At the hybrid DFT (HSE06) level, a Ca_Zr-Va_O pair in monoclinic ZrO2 (charge -1, spin 1/2, on the O site with 3 Zr at a mean 2.09 Å, about C1 symmetry, nucleus: Zr with 7 O at 2.06 to 2.27 Å, 3.4 Å from the atom with the most spin) (remark: hardly checked against measurements for such a metal; much of the isotropic part may be the PAW potential's error; the isotropic part is numerically unsure by about 3 MHz; the orbital term is left out, and may be large; the isotropic part lacks core polarization) shows a smallest-magnitude principal value of the ⁹¹Zr hyperfine tensor of -8.46 MHz, a ⁹¹Zr principal hyperfine coupling constant of intermediate magnitude of -9.36 MHz and a zirconium-91 principal hyperfine coupling (largest in magnitude) of -10.3 MHz.

At the ωB97X-D3(BJ) level, the transition state of the gas-phase protolysis Pt(MeCp)(CH3)3 + CH3CH2OH → Pt(CH3CH2O)(MeCp)(CH3)2 + CH4 (via the spin-singlet route) shows an interatomic distance R(Pt-C) of the cleaving bond of 2.35 Å, an order of the breaking platinum-carbon bond from Mayer analysis of 0.43, an interatomic distance R(H-O) of the cleaving bond of 1.30 Å, an order of the breaking hydrogen-oxygen bond from Mayer analysis of 0.35, a forming Pt–O bond length of 2.17 Å and a Mayer bond order (MBO) of the Pt–O bond being formed of 0.36.

At the ωB97M-V/SMD//B3LYP-D4 level, F⁻-induced Si–O bond scission in the SiO2 model cluster SiF3-OSiH3 in water (6 additional explicit H₂O, etchant at 1 mol L⁻¹, associative reaction path) (remark: this method missed its lab check) shows a ΔE_elec of the first intermediate (adduct) vs. separated reactants of -96.1 kJ mol⁻¹, an electronic energy of the second transition state (formation of the Si–O bond) with respect to the isolated reactants of -80.0 kJ mol⁻¹, a relative electronic energy of the second intermediate (adduct, separated reactants set to zero) of -114.4 kJ mol⁻¹, an electronic energy of TS3 (H transfer) relative to the separated reactants of -85.1 kJ mol⁻¹, an IM3 adduct electronic energy (vs. free reactants) of -90.4 kJ mol⁻¹ and an electronic energy of the fourth transition state (hydrogen transfer) relative to the isolated reactants of -82.6 kJ mol⁻¹.

According to RPBE//rev-vdW-DF2, the reaction CH3CO* → CH3* + CO* on Rh(111) precovered with 11.9 O per nm² (1.01 nm² cell) (remark: not checked against measurements) has a reaction energy with each species adsorbed separately of -0.41 eV.

According to DFT (r2SCAN), vacancy-mediated migration of Ag in OsAl (Pm-3m, no. 221) (Al-site substitutional–vacancy pair, vacancy also on the Al site) (remark: not checked against measurements; an upper bound; activation energies built on it missed their lab check) has a 3D migration barrier of 3.28 eV and a peak energy of the highest impurity–vacancy exchange step, measured from the most strongly bound impurity–vacancy pair of 0.89 eV.

At the LAK on r2SCAN geometries level, an O atom (bonded to 1 In and 2 Ga at 1.83 to 2.07 Å) in amorphous indium gallium oxide with an atomic In:Ga ratio of 1:2 (defect-free quenched configuration #7) (remark: such values missed their lab check; a learned potential made the glass) shows an electric quadrupole coupling constant C_Q of the O-17 nucleus of 5.53 MHz.

According to r2SCAN on HSE06 geometries, Hf on Al's site next to Y on Al's site in wurtzite AlN (P63mc) (charge -1, spin 1, about Cs symmetry, nucleus: Al with 4 N at 1.88 to 1.90 Å, 5.44 Å from the atom with the most spin, mean of 2 alike) has a ²⁷Al nuclear quadrupole coupling constant (NQCC) of 1.92 MHz and a site spin magnetisation (Voronoi-cell integration) of 0.005 electrons.

At the rev-vdW-DF2 level, solid Co(C15H23Si2)2 (C15H23Si2 has SMILES C[Si](C)(C)c1cc([Si](C)(C)C)[c-]2ccccc12) (molecular crystal, space group P21/c, 4 formula units per primitive cell) shows a mean bond length ⟨d(Co–C)⟩ of 2.125 Å, a smallest intermolecular H–H separation of 2.13 Å, a shortest intermolecular C···H distance of 2.79 Å and a smallest intermolecular C–C separation of 3.49 Å.

According to DFT (PBEsol), randomly placed W atoms on Ta sites in Ta (Im-3m) (6.0 per 100 lattice sites) has a minimum W–W nearest-neighbor distance of 2.76 Å, a d_min(W–Ta) of 2.76 Å and a minimum Ta–Ta nearest-neighbor distance of 2.79 Å.

At the binary-encounter-Bethe (BEB) theory on G0W0 levels//ωB97X-D3(BJ) level, gaseous GeEt3 (name: triethylgermanium) (remark: not checked against measurements) shows an electron energy at which the ionization cross section peaks of 68 eV.

At the r2SCAN+rVV10 level, a surface O atom (bonded to 2 Zn, and to Si of the adsorbate; 0.5 Å above the adsorbate-free surface's top heavy atom) beside the adsorbed product of the step SiH3* → SiH2* + H* (earlier: SiH3(NiPr2) dissociates at its bond to NiPr2) on bare wurtzite ZnO(10-10) (coverage 0.75 per nm²) (remark: the product may have lower forms) shows a minimum O–Zn bond length of 1.99 Å, a maximum bond distance r_max(O–Zn) of 2.03 Å and an O–Si bond length to the adsorbate of 1.67 Å.

According to DFT (PBEsol), the band of the rock of CH3 bonded to Si (mixed with the antisymmetric Si-C stretch of CH3 bonded to Si; the 3rd highest in wavenumber of 4 such; one mode per cell) at the reacting site after the step SiMe3Cl → SiMe3* + Cl* on adsorbate-free (0001) surface of the α polymorph of Al2O3 (computational cell 1.4 nm² in area) (remark: not checked against measurements; other bonds also changed, which the equation doesn't show; the product may have lower forms) has an IIR per cell (E ⊥ surface) of 5.6 km/mol.

At the DFT (PBEsol) level, RuSi (Pm-3m, no. 221) (isotropic in-plane tensile strain, (111) orientation, out-of-plane lattice spacing optimized) shows an average in-plane true stress at 0.8% biaxial strain of 2.59 GPa, an average in-plane true stress at 2% biaxial strain of 6.66 GPa and an average in-plane true stress at 4% biaxial strain of 13.4 GPa.

According to r2SCAN+rVV10, rock-salt AlN co-doped with 4.17 at.% Be and 4.17 at.% Zr (cation basis) (zero stress, one Al44Be2Zr2N48 special quasirandom structure (SQS)) (remark: not checked against measurements) has a cell parameter a of 4.068 Å.

According to hybrid DFT (HSE06), Rh_Si in beta-Si3N4 (charge 0, spin 1/2, about Cs symmetry, nucleus: Si with 4 N at 1.69 to 1.74 Å, 3.13 Å from the atom with the most spin, mean of 2 alike) has a site spin magnetisation (Voronoi-cell integration) of 0.010 electrons, a PAW-sphere s spin population of the atom of 0.002 electrons, an atomic p spin population ρp (PAW sphere) of 0.003 electrons and an integrated d spin density inside the atomic PAW sphere of 0.004 electrons.

According to PBEsol on r2SCAN+rVV10 geometries, perovskite BaZrO3 with 2 Sc for Zr and 1 O vacancy in 8 formula units (lowest arrangement found, stress-free, space group P4/mmm, pseudocubic axes a ≤ b ≤ c) (remark: not checked against measurements; its symmetry isn't settled) has an average BEC of Sc along a of 4.60 e, a mean Sc BEC along b of 4.60 e, a mean scandium Born dynamical charge along c of 2.86 e, an average BEC of O along a of -2.88 e, a mean O BEC along b of -2.88 e and a mean oxygen Born dynamical charge along c of -2.81 e.